Calculations on a nanosheet of platinum(IV) sulfide (PtS2) (Pbca, No. 61) (1 layer) with r2SCAN+rVV10 yield an electron affinity of 3.67 eV.
Calculations on SrCrNiP2 (I-4m2, No. 119) with PBEsol+DMFT yield a largest lasting moment of a d shell in the paramagnet of 0.688 μB, a largest instantaneous moment of a d shell of 2.082 μB and a mass enhancement of the quasiparticles of 1.512.
With hybrid DFT (HSE06), we obtain for Ti5NbZn6 (Immm, No. 71) (remark: doubtful) a net magnetic moment of 0.34 μB/atom.
Calculations on Sn2SiTe3S (Cm, No. 8) with DFT (PBEsol) yield a formation energy of -0.17 eV/atom.
With vdW-DF2, we obtain for K4InBr4Cl (I4/m, No. 87) a hole mass (harmonic mean over directions) of 1.302 m_e.
With hybrid DFT (HSE06), we obtain for NbVMn2 (P4/mmm, No. 123) a computed band gap of 0.00 eV.
With MACE-MPA-0 (machine-learned potential), we obtain for MgZnCdSe2Te (Cmc2_1, No. 36) a shear modulus (Hill average) of 17.89 GPa, a Young's modulus (Hill average) of 47.24 GPa, a highest zone-centre vibration of the computed cell of 277.4 cm⁻¹, an energy of mixing from MgZn2Se2Te and MgCd2Se2Te in the Cmc21 structure of -9.120 meV/atom, a Poisson's ratio (Hill average) of 0.320 and a longitudinal speed of sound in a polycrystal of 3.814 km/s.
With DFT (LDA), we obtain for a V(Zr)^0 center (3-fold site) in Zr4Sb2AsP (P-3m1, No. 164) (32-atom cell) a density of states within about 0.4 eV of the Fermi level of 0.470 states/eV per atom.
Calculations on a (100)-oriented surface of TaTi2Si3 (P2/m, No. 10) (8.4 Å film) with DFT (PBEsol) yield a work function of 3.69 eV.
With r2SCAN+rVV10, we obtain for a Ga(Al)^0 center (site 3 of 3) in InGa3Al3N7 (R3m, No. 160) (42-atom cell, from the pure elements) (remark: doubtful: it includes the strain energy of another functional's geometry) a formation energy of 1.79 eV.
Calculations on a Ta(Zr) center (next to 4 Hf, 4 Zn and 4 Zr) in HfZr4Zn3 (P4/mmm, No. 123) (1 in 16) with DFT (r2SCAN) yield a change in volume per atom of -0.996 %.
Calculations on an In(Ge) center in inverse Heusler Mn2CoGe (F-43m, No. 216) (1 in 8) with DFT (PBEsol) (remark: doubtful) yield a substitution energy of 1.46 eV.
With OFR2, we obtain for a (101)-oriented film of Ti5Sb3 (about 7 Å thick) a work function of 3.93 eV.
Calculations on a Hf(Ca) center in CaV2O5 (P2_1/m, No. 11) (1 in 4) with DFT (r2SCAN) (remark: doubtful) yield a substitution energy of 0.74 eV.
Calculations on Fe3Co6NiPd5 (Cm, No. 8) with DFT (PBEsol) yield a volume of 12.2 Å³/atom.
Calculations on Sn2GeSe4 (C2/m, No. 12) with PET-OMAD-S (machine-learned potential) yield a volume of 25.2 Å³/atom.
Calculations on Fe3CoPd4Mn4Ni4 (P2/m, No. 10) with DFT (PBEsol) (remark: doubtful) yield a volume of 12.0 Å³/atom.
With PET-OMat-S (machine-learned potential), we obtain for a P(B) center in Pt3B (P6_322, No. 182) (1 in 6) a substitution energy of -0.19 eV.
With r2SCANh, we obtain for Au substituting for Zn in Ag2ZnSiO4 (Pc) (1 in 4) a computed widest gap near the Fermi level of 0.913 eV, a computed gap between filled and empty levels of 0.913 eV, a net spin moment of the cell of 1 μB and a largest spin moment on one atom of 0.302 μB.
With DFT (PBEsol), we obtain for a sheet of In3GaSe4 (remark: doubtful) an ionization energy of 6.02 eV.
Calculations on a (11-20)-oriented surface of MgLaPdAg (R3m, No. 160) (9.3 Å film) with DFT (PBEsol) yield a work function of 3.56 eV.
With PBEsol+DMFT, we obtain for Ni substituting for Co in TiCoPdGa (F-43m) (1 in 8) a largest lasting moment of a d shell in the paramagnet of 0.764 μB and a largest instantaneous moment of a d shell of 1.584 μB.
Calculations on a neutral Te vacancy (6-fold site) in Te2Se (R3m) (48-atom cell, Te-rich) with PET-OMat-S+D3(BJ) (machine-learned potential) yield a formation energy of 0.89 eV.
Calculations on a nanosheet of SnGeTe3 (P-31m, No. 162) (1 layer) with r2SCAN+rVV10 yield a mean distance to the nearest neighbour of 2.645 Å, a height between the outermost atoms of 3.997 Å and a lattice constant a of 7.120 Å.
Calculations on an O(i)^0 center in Al6P3AsSb2 (Pm, No. 6) (24-atom cell) with ωB97X yield a computed widest gap near the Fermi level of 5.934 eV and a computed gap between filled and empty levels of 5.934 eV.
Calculations on a Ta(V) center in Mg2VNi9 (P4/mmm, No. 123) (1 in 4) with DFT (r2SCAN) yield a net spin moment of the cell of 9.192 μB and a largest spin moment on one atom of 0.568 μB.
Calculations on a (001)-oriented surface of scheelite-type europium vanadate (11.3 Å film) with hybrid DFT (HSE06) yield an electron affinity of 5.41 eV.
With DFT (PBEsol), we obtain for a (11-20)-oriented surface of hexagonal close-packed tin (10.1 Å film) a work function of 4.03 eV. Experiment gives Sn (white tin, I41/amd) a work function of 4.4 eV.
With DFT (r2SCAN), we obtain for a V(Al)^0 center (site 2 of 2) in Ti2TaRu6Al3 (P-3m1, No. 164) (36-atom cell, from the pure elements) a formation energy of 5.24 eV.
With DFT (r2SCAN), we obtain for a (100)-oriented surface of LaNiAgSi2 (P4/nmm, No. 129) (4.2 Å film) a mean distance to the nearest neighbour of 2.436 Å, a distance between the film's outermost nuclei of 3.028 Å and a shortest distance between two atoms of 2.240 Å.
With r2SCAN+D3(BJ), we obtain for SnPt2STe4Se (Cm, No. 8) a density of states within about 0.4 eV of the Fermi level of 0.207 states/eV per atom and an energy of mixing from SnPt2SSe5 and SnPt2STe5 in the Cm structure of -4.000 meV/atom.
Calculations on a Si(Sb) center (site 5 of 6) in InGaSb2 (Pm, No. 6) (1 in 12) with DFT (PBEsol) yield a computed gap between filled and empty levels of 0.000 eV.